gaseous SFBr, name: bromofluorosulfur
functional: binary-encounter-Bethe (BEB) theory on Hartree-Fock orbitals with an ωB97M-V threshold
remark: not checked against measurements
peak electron-impact total ionization cross section (TICS): 7.78 Å²
electron energy at which the ionization cross section peaks: 74 eV

gaseous SiF4(PMe3), name: tetrafluoro(trimethylphosphine)silicon
functional: binary-encounter-Bethe (BEB) theory on Hartree-Fock orbitals with an ωB97M-V threshold
remark: not checked against measurements
peak electron-impact total ionization cross section (TICS): 16.4 Å²
electron energy at which the ionization cross section peaks: 92 eV

gaseous Rh(EtCp)(CO)2, name: dicarbonyl(ethylcyclopentadienyl)rhodium
functional: binary-encounter-Bethe (BEB) theory on Hartree-Fock orbitals with an ωB97M-V threshold
remark: not checked against measurements; Hartree-Fock's electronic state may differ from DFT's
peak electron-impact total ionization cross section (TICS): 25.3 Å²
electron energy at which the ionization cross section peaks: 82 eV

gaseous LiBr, name: lithium bromide
functional: binary-encounter-Bethe (BEB) theory on Hartree-Fock orbitals with an ωB97M-V threshold
remark: not checked against measurements
peak electron-impact total ionization cross section (TICS): 7.51 Å²
electron energy at which the ionization cross section peaks: 49 eV

gaseous As(OMe)3, name: trimethoxyarsine
functional: binary-encounter-Bethe (BEB) theory on Hartree-Fock orbitals with an ωB97M-V threshold
remark: not checked against measurements
peak electron-impact total ionization cross section (TICS): 15.6 Å²
electron energy at which the ionization cross section peaks: 84 eV

gaseous AlH2(iPr), name: dihydrido(isopropyl)aluminium
functional: binary-encounter-Bethe (BEB) theory on Hartree-Fock orbitals with an ωB97M-V threshold
remark: not checked against measurements
peak electron-impact total ionization cross section (TICS): 12.3 Å²
electron energy at which the ionization cross section peaks: 67 eV

gaseous Zr(OH)3, name: trihydroxozirconium
functional: binary-encounter-Bethe (BEB) theory on Hartree-Fock orbitals with an ωB97M-V threshold
remark: not checked against measurements; Hartree-Fock's electronic state may differ from DFT's
peak electron-impact total ionization cross section (TICS): 9.88 Å²
electron energy at which the ionization cross section peaks: 86 eV

gaseous CoCl2(PH3), name: dichloro(phosphine)cobalt
functional: binary-encounter-Bethe (BEB) theory on Hartree-Fock orbitals with an ωB97M-V threshold
remark: not checked against measurements; Hartree-Fock's electronic state may differ from DFT's
peak electron-impact total ionization cross section (TICS): 13.3 Å²
electron energy at which the ionization cross section peaks: 72 eV

gaseous CBr, name: bromomethylidyne radical
functional: binary-encounter-Bethe (BEB) theory on Hartree-Fock orbitals with an ωB97M-V threshold
remark: not checked against measurements
peak electron-impact total ionization cross section (TICS): 5.73 Å²
electron energy at which the ionization cross section peaks: 66 eV

gaseous WOCl4(SMe2), name: tetrachloro(dimethyl sulfide)oxotungsten
functional: binary-encounter-Bethe (BEB) theory on Hartree-Fock orbitals with an ωB97M-V threshold
remark: not checked against measurements; Hartree-Fock's electronic state may differ from DFT's
peak electron-impact total ionization cross section (TICS): 25.4 Å²
electron energy at which the ionization cross section peaks: 75 eV

gaseous InEtCl, name: chloro(ethyl)indium
functional: binary-encounter-Bethe (BEB) theory on Hartree-Fock orbitals with an ωB97M-V threshold
remark: not checked against measurements
peak electron-impact total ionization cross section (TICS): 13.0 Å²
electron energy at which the ionization cross section peaks: 71 eV

gaseous Bi(SiH3), name: (silyl)bismuth
functional: binary-encounter-Bethe (BEB) theory on Hartree-Fock orbitals with an ωB97M-V threshold
remark: not checked against measurements
peak electron-impact total ionization cross section (TICS): 10.5 Å²
electron energy at which the ionization cross section peaks: 49 eV

gaseous InMe, name: methylindium
functional: binary-encounter-Bethe (BEB) theory on Hartree-Fock orbitals with an ωB97M-V threshold
remark: not checked against measurements
peak electron-impact total ionization cross section (TICS): 7.89 Å²
electron energy at which the ionization cross section peaks: 66 eV

gaseous ZnI2, name: zinc diiodide
functional: binary-encounter-Bethe (BEB) theory on Hartree-Fock orbitals with an ωB97M-V threshold
remark: not checked against measurements
peak electron-impact total ionization cross section (TICS): 13.0 Å²
electron energy at which the ionization cross section peaks: 56 eV

gaseous YCl2(SH), name: dichloro(sulfanyl)yttrium
functional: binary-encounter-Bethe (BEB) theory on Hartree-Fock orbitals with an ωB97M-V threshold
remark: not checked against measurements; Hartree-Fock's electronic state may differ from DFT's
peak electron-impact total ionization cross section (TICS): 14.1 Å²
electron energy at which the ionization cross section peaks: 67 eV

gaseous NCl3, name: nitrogen trichloride
functional: binary-encounter-Bethe (BEB) theory on Hartree-Fock orbitals with an ωB97M-V threshold
remark: not checked against measurements
peak electron-impact total ionization cross section (TICS): 10.6 Å²
electron energy at which the ionization cross section peaks: 75 eV

gaseous NO, name: nitric oxide
functional: binary-encounter-Bethe (BEB) theory on Hartree-Fock orbitals with an ωB97M-V threshold
remark: not checked against measurements
peak electron-impact total ionization cross section (TICS): 2.72 Å²
electron energy at which the ionization cross section peaks: 102 eV

gaseous GeMe2(OH)2, name: dihydroxydimethylgermane
functional: binary-encounter-Bethe (BEB) theory on Hartree-Fock orbitals with an ωB97M-V threshold
remark: not checked against measurements
peak electron-impact total ionization cross section (TICS): 12.0 Å²
electron energy at which the ionization cross section peaks: 81 eV

gaseous Ga(NEt2)2, name: bis(diethylamido)gallium
functional: binary-encounter-Bethe (BEB) theory on Hartree-Fock orbitals with an ωB97M-V threshold
remark: not checked against measurements
peak electron-impact total ionization cross section (TICS): 28.7 Å²
electron energy at which the ionization cross section peaks: 76 eV

gaseous InHMe, name: hydrido(methyl)indium
functional: binary-encounter-Bethe (BEB) theory on Hartree-Fock orbitals with an ωB97M-V threshold
remark: not checked against measurements
peak electron-impact total ionization cross section (TICS): 7.99 Å²
electron energy at which the ionization cross section peaks: 68 eV

gaseous Ge(OMe)2, name: dimethoxogermanium
functional: binary-encounter-Bethe (BEB) theory on Hartree-Fock orbitals with an ωB97M-V threshold
remark: not checked against measurements
peak electron-impact total ionization cross section (TICS): 11.6 Å²
electron energy at which the ionization cross section peaks: 80 eV

gaseous MnBr(CO), name: bromo(carbonyl)manganese
functional: binary-encounter-Bethe (BEB) theory on Hartree-Fock orbitals with an ωB97M-V threshold
remark: not checked against measurements; Hartree-Fock's electronic state may differ from DFT's
peak electron-impact total ionization cross section (TICS): 9.72 Å²
electron energy at which the ionization cross section peaks: 74 eV

gaseous ZrCp(NH2)3, name: triamido(cyclopentadienyl)zirconium
functional: binary-encounter-Bethe (BEB) theory on Hartree-Fock orbitals with an ωB97M-V threshold
remark: not checked against measurements; Hartree-Fock's electronic state may differ from DFT's
peak electron-impact total ionization cross section (TICS): 22.7 Å²
electron energy at which the ionization cross section peaks: 76 eV

gaseous HfCp(OH)3, name: (cyclopentadienyl)trihydroxohafnium
functional: binary-encounter-Bethe (BEB) theory on Hartree-Fock orbitals with an ωB97M-V threshold
remark: not checked against measurements; Hartree-Fock's electronic state may differ from DFT's
peak electron-impact total ionization cross section (TICS): 19.4 Å²
electron energy at which the ionization cross section peaks: 82 eV